Computed values

[BLYP] MgInSnBi (P4mm, tetragonal): ΔEf = 0.00 eV per atom
[r2SCAN] Nb4Ga3 (P6/mmm, hexagonal): ΔEf = -0.31 eV per atom
[AM05] Mg4Pt3In (P4/mmm) (remark: doubtful: it includes the strain energy of another functional's geometry): ΔEf = -0.61 eV per atom
[r2SCAN] TaMnRh2 (P4/mmm, tetragonal): ΔEf = -0.45 eV per atom
[LDA] YSc2S3 (P-3m1, trigonal) (remark: doubtful: it includes the strain energy of another functional's geometry): ΔEf = -2.18 eV per atom
[PET-OMat-S (machine-learned potential)] Al3NiS6 (R-3, rhombohedral): ΔEf = -0.78 eV per atom
[LDA] Y4CoIrPd (P2/m, monoclinic) (remark: doubtful: it includes the strain energy of another functional's geometry): ΔEf = -0.54 eV per atom
[r2SCAN] Sc3CoGa (P63/mmc, hexagonal): ΔEf = -0.30 eV per atom
[r2SCAN] IrCuO4 (Cmmm, orthorhombic): ΔEf = -0.74 eV per atom
[r2SCAN] Ca2CuAgMnO2S2 (I-4m2, tetragonal): ΔEf = -1.68 eV per atom
[PBEsol] Nb2Ru3Sn2 (R3m, rhombohedral): ΔEf = -0.32 eV per atom
[LDA] Hf2WSe3Te3 (P3m1, trigonal): ΔEf = -0.75 eV per atom
[PET-MAD-S 1.6 (machine-learned potential)] NaHgTe (C2/m) (remark: doubtful: it relaxed to a cell whose proportions differ from the given one's by over 8%): ΔEf = -0.61 eV per atom
[PBEsol] Lu3Sb2Te (P63/mmc): ΔEf = -1.11 eV per atom
[LDA] ordered KTa0.5Nb0.5O3 (Fm-3m, cubic): ΔEf = -2.99 eV per atom
[AM05] AgCuAl2Te4 (I-4): ΔEf = -0.23 eV per atom